Computed values

| Formula | Space group | Case | Theory | Remark | Average outward movement of the atoms coordinating the defect site [Å] | Displacement d_max of the most displaced host atom [Å] |
|---|---|---|---|---|---|---|
| triclinic Al9CoRuMo | P1, triclinic | neutral Al vacancy defect (site 4 of 5), 36 atoms/cell | PBEsol | - | -0.064 | 0.287 |
| trigonal Fe8RuMo3 | P3m1, trigonal | neutral Fe vacancy defect (site 2 of 4), 36 atoms/cell | r2SCAN | doubtful | -0.166 | 0.184 |
| tetragonal Fe2CaSiP | I4mm, tetragonal | neutral Ca vacancy defect, 25 atoms/cell | r2SCAN | doubtful | -0.020 | 0.227 |
| monoclinic PtNi | C2/m, monoclinic | neutral Pt vacancy defect (next to 8 Ni and 4 Pt), 32 atoms/cell | r2SCAN | - | -0.062 | 0.130 |
| rhombohedral NbCrCN | R3m, rhombohedral | neutral antisite Nb on the Cr sublattice, 28 atoms/cell | r2SCAN | - | 0.041 | 0.060 |
| tetragonal CrMo4 | I4/m, tetragonal | neutral Mo vacancy defect, 25 atoms/cell | r2SCAN | - | -0.018 | 0.058 |
| orthorhombic V4C2Si | Cmcm, orthorhombic | neutral C vacancy defect, 42 atoms/cell | r2SCAN | - | -0.008 | 0.332 |
| SnGe14Si | R3m | neutral Ge vacancy (site 1 of 14), 48-atom cell | r2SCAN | - | -0.323 | 0.392 |
| trigonal ordered Hf0.5Zr0.5S0.25Se1.75 | P3m1, trigonal | neutral S vacancy defect, 48 atoms/cell | r2SCAN+D3(BJ) | - | 0.078 | 0.080 |
| trigonal AlFe8Ti3 | P3m1, trigonal | neutral Ti vacancy defect (next to 12 Fe and 4 Ti), 36 atoms/cell | r2SCAN | doubtful | -0.018 | 0.092 |
| monoclinic HfPbTl2Se4 | C2/c, monoclinic | neutral antisite Pb on the Tl sublattice, 32 atoms/cell | r2SCAN | - | -0.021 | 0.127 |
| In5AlAs4Sb2 | P3m1 | neutral In vacancy (site 2 of 5), 36-atom cell | r2SCAN | - | -0.213 | 0.396 |